DFT results

DFT-LDA gives Zr$_6$AlC (zirconium aluminum carbide) (space group R$\bar{3}$) a density of electronic states g(E) within roughly 0.2 eV on either side of the Fermi level of 0.988 states/eV per atom.

TPSS gives Bi$_2$O$_2$Te (space group I4/mmm) (biaxial ε$_∥$ = -0.8%, (001) plane) a density of electronic states g(E) within roughly 0.2 eV on either side of the Fermi level of 0.058 states/eV per atom, a strain energy E$_s$ of 1.443 meV atom⁻¹ and an average of the two in-plane principal stresses (tension taken as positive) of -1.377 GPa.

HISS predicts that YNbSi (space group P4/nmm) has a density of electronic states g(E) within roughly 0.2 eV on either side of the Fermi level of 0.876 states/eV per atom.

HSE gives Sc3PtZn3Si2 (space group P-62m) a density of electronic states g(E) within roughly 0.2 eV on either side of the Fermi level of 0.283 states/eV per atom.

GGA-PBEsol predicts that Mo$_3$Al$_5$ intermetallic (space group Cmmm) has a density of electronic states g(E) within roughly 0.2 eV on either side of the Fermi level of 0.663 states/eV per atom, a Voigt–Reuss–Hill shear modulus of 74.72 GPa, a modulus of elasticity (Hill average) of 194.9 GPa, a Voigt-Reuss-Hill Poisson ratio ν$_{VRH}$ of 0.304, a longitudinal sound speed in the polycrystalline material of 6.705 km s⁻¹ and a speed of sound (shear waves, polycrystal) of 3.557 km s⁻¹.

optB88-vdW predicts that BaMnSb (barium manganese antimonide) (space group P4/nmm) (remark: not the ground state) has a density of electronic states g(E) within roughly 0.2 eV on either side of the Fermi level of 0.815 states/eV per atom, a degree of spin polarisation around E$_F$ of -90.18 % and a max. atomic spin moment m$_s$ of 3.934 μ_B.

rSCAN gives ordered Mo$_{0.375}$W$_{0.625}$ (space group C2) (with the lattice vectors of Nb$_3$W$_5$) a density of electronic states g(E) within roughly 0.2 eV on either side of the Fermi level of 0.481 states/eV per atom.

r2SCAN+SOC gives HfNb2N (space group P4/nmm) (+3% biaxial strain in the (001) plane, other dimensions held) (remark: doubtful: the average over energy may be far from the value at the Fermi level itself, and can even change the other way) a density of electronic states g(E) within roughly 0.2 eV on either side of the Fermi level of 0.685 states/eV per atom.

HSE gives rutile IrO$_2$ (+2% axial strain in the [100] direction) a density of electronic states g(E) within roughly 0.2 eV on either side of the Fermi level of 0.378 states/eV per atom, a strain energy E$_s$ of 1.687 meV atom⁻¹ and a tension-positive uniaxial stress of 2.650 GPa.

r2SCAN+SOC gives Au$_2$ZnSnS$_3$Te (space group Cm) (with the lattice vectors of Au$_2$CdSnS$_3$Te) a density of electronic states g(E) within roughly 0.2 eV on either side of the Fermi level of 0.145 states/eV per atom.

r2SCAN+SOC predicts that SrAl$_2$Zn$_2$Ga$_2$ intermetallic (space group R$\bar{3}$m) (with the lattice vectors of SrMg$_2$Zn$_2$Ga$_2$) has a density of electronic states g(E) within roughly 0.2 eV on either side of the Fermi level of 0.302 states/eV per atom.

GGA-PBEsol gives RuRh$_7$ intermetallic (space group Fm$\bar{3}$m) (with the lattice vectors of RuPt$_7$) (remark: doubtful) a density of electronic states g(E) within roughly 0.2 eV on either side of the Fermi level of 1.490 states/eV per atom.

r²SCAN predicts that MnPd$_2$Ga intermetallic (space group Fm$\bar{3}$m) has a density of electronic states g(E) within roughly 0.2 eV on either side of the Fermi level of 0.425 states/eV per atom, a ⟨v$_F$⟩ of 7.754 10⁵ m/s, a degree of spin polarisation around E$_F$ of -17.92 % and a max. atomic spin moment m$_s$ of 4.186 μ_B.

DFT-LDA predicts that Ga$_2$InN$_2$As (space group P3m1) has a density of electronic states g(E) within roughly 0.2 eV on either side of the Fermi level of 0.116 states/eV per atom.

optB88-vdW gives IrIn$_2$ intermetallic (space group P$\bar{6}$2m) a density of electronic states g(E) within roughly 0.2 eV on either side of the Fermi level of 0.368 states/eV per atom.

rVV10 gives RhPd$_2$In$_3$ intermetallic (space group P4/mmm) a density of electronic states g(E) within roughly 0.2 eV on either side of the Fermi level of 0.522 states/eV per atom.

DFT-LDA gives ZrTiPt intermetallic (space group Imma) a density of electronic states g(E) within roughly 0.2 eV on either side of the Fermi level of 1.024 states/eV per atom.

TM gives Ir2CuAl (space group P4mm) (on the lattice of Ag2CuAl) (remark: doubtful: the cell isn't fully relaxed) a density of electronic states g(E) within roughly 0.2 eV on either side of the Fermi level of 0.896 states/eV per atom and a ⟨v$_F$⟩ of 3.015 10⁵ m/s.

HSE gives MgIrZn intermetallic (space group Amm2) a density of electronic states g(E) within roughly 0.2 eV on either side of the Fermi level of 0.208 states/eV per atom.

WC predicts that CuAl5 (space group P-3m1) has a density of electronic states g(E) within roughly 0.2 eV on either side of the Fermi level of 0.412 states/eV per atom.

HISS gives SrNi$_2$P$_2$ (strontium nickel phosphide) (space group I4/mmm) a density of electronic states g(E) within roughly 0.2 eV on either side of the Fermi level of 0.426 states/eV per atom.

HSEsol+SOC predicts that Pd$_3$Cd intermetallic (space group Pmm2) has a density of electronic states g(E) within roughly 0.2 eV on either side of the Fermi level of 0.381 states/eV per atom and a ⟨v$_F$⟩ of 5.043 10⁵ m/s.

OFR2 predicts that TiNbCN (space group P21/m) has a density of electronic states g(E) within roughly 0.2 eV on either side of the Fermi level of 0.328 states/eV per atom.

HISS predicts that Nb$_3$Ru intermetallic (space group Immm) has a density of electronic states g(E) within roughly 0.2 eV on either side of the Fermi level of 0.448 states/eV per atom and a ⟨v$_F$⟩ of 6.278 10⁵ m/s.

GGA-PBEsol predicts that Ti$_6$GaSi (titanium gallium silicide) (space group Pm$\bar{3}$) has a density of electronic states g(E) within roughly 0.2 eV on either side of the Fermi level of 1.368 states/eV per atom, a Voigt–Reuss–Hill shear modulus of 62.91 GPa, a modulus of elasticity (Hill average) of 163.0 GPa, an elastic tensor component C$_{11}$ of 224.8 GPa, an elastic tensor component C$_{12}$ of 86.73 GPa and an elastic tensor component C$_{44}$ of 59.13 GPa.

r2SCAN+rVV10 predicts that MoZn$_3$ intermetallic (space group Pmm2) (with the lattice vectors of MoPd$_3$) has a density of electronic states g(E) within roughly 0.2 eV on either side of the Fermi level of 0.350 states/eV per atom and a ⟨v$_F$⟩ of 4.374 10⁵ m/s.

HSE06+D3(BJ) gives 2H-NbS$_2$ (+1% axial strain in the [11$\bar{2}$0] direction) a density of electronic states g(E) within roughly 0.2 eV on either side of the Fermi level of 0.716 states/eV per atom, a strain energy E$_s$ of 1.173 meV atom⁻¹ and a tension-positive uniaxial stress of 1.850 GPa.

GGA-PBEsol gives Mo$_2$NbSi$_2$ (molybdenum niobium silicide) (space group P4/mbm) a density of electronic states g(E) within roughly 0.2 eV on either side of the Fermi level of 0.710 states/eV per atom, a Voigt–Reuss–Hill shear modulus of 92.90 GPa, a modulus of elasticity (Hill average) of 245.1 GPa, an elastic tensor component C$_{11}$ of 318.8 GPa, an elastic tensor component C$_{12}$ of 196.1 GPa and an elastic tensor component C$_{13}$ of 163.8 GPa.

HSE03 predicts that Ta$_2$Co intermetallic (space group I4/mcm) has a density of electronic states g(E) within roughly 0.2 eV on either side of the Fermi level of 0.718 states/eV per atom.

HISS gives CoCu$_2$ intermetallic (space group P$\bar{6}$2m) (with the lattice vectors of CoAl$_2$) a density of electronic states g(E) within roughly 0.2 eV on either side of the Fermi level of 0.302 states/eV per atom, a degree of spin polarisation around E$_F$ of -21.54 % and a max. atomic spin moment m$_s$ of 1.960 μ_B.

WC gives NbVRh$_2$Pt$_2$Zn$_2$ (space group C222) a density of electronic states g(E) within roughly 0.2 eV on either side of the Fermi level of 0.543 states/eV per atom, a degree of spin polarisation around E$_F$ of 39.10 % and a max. atomic spin moment m$_s$ of 0.582 μ_B.

HSE gives PdNi$_2$AgSn$_2$ intermetallic (space group Cmmm) a density of electronic states g(E) within roughly 0.2 eV on either side of the Fermi level of 0.392 states/eV per atom.